Simulation summary

Q: What does DFT-r2SCAN give for olivine-type NaHoGeO$_{4}$?
A: The energy spacing of the two uppermost valence bands is 0.00 eV.

Q: What does DFT-r2SCAN give for Ti6RhC4 (space group Cmcm)?
A: The small-sphere absorption in water over the 400–700 nm range is 13 μm²/μm³ and the small-sphere absorption in water over the 700–1350 nm range is 5.3 μm²/μm³.

Task: estimate the DFT-r2SCAN result for HfCrRh$_{14}$ (space group P4/mmm).
Answer: magnitude of m$_{s}$(Cr) with SOC 2.85 Bohr magnetons

Q: What does DFT-r2SCAN give for CaCuAgGa$_{2}$ (space group I-4m2)?
A: The mean net atomic charge of Ca from Bader analysis is 1.42 e, the mean net atomic charge of Cu from Bader analysis is -0.34 e, the mean net atomic charge of Ag from Bader analysis is -0.59 e and the mean net atomic charge of Ga from Bader analysis is -0.25 e.